scalar-relativistic r2SCAN run on an isolated pair of neutral Be and Cu atoms, lowest electronic state found, classical scattering by the repulsive part of the potential, by centre-of-mass energy (remark: not checked against measurements) finished: momentum-transfer cross section (at 100 eV) = 1.69 Å², momentum-transfer cross section (at 300 eV) = 0.914 Å², momentum-transfer cross section (at 1000 eV) = 0.384 Å², momentum-transfer cross section (at 3000 eV) = 0.153 Å²